Task: estimate the r2SCAN+rVV10 result for the etch step (*N)2(*NH)Si(CH3) + HF(g) + H2O(g) → (*N)2SiF(CH3)···*NH2 + H2O(g) (HF adding across the Si-N back bond (to *NH), with H2O as the proton's relay) on NH$_2$/NH-terminated β-Si$_3$N$_4$(0001) (6.0 NH$_2$/nm², 6.0 NH/nm²) (periodic slab with a lateral area of 1.50 nm²).
Answer: new Si-F bond length in the product 1.81 Å and new N-H bond length in the product 1.04 Å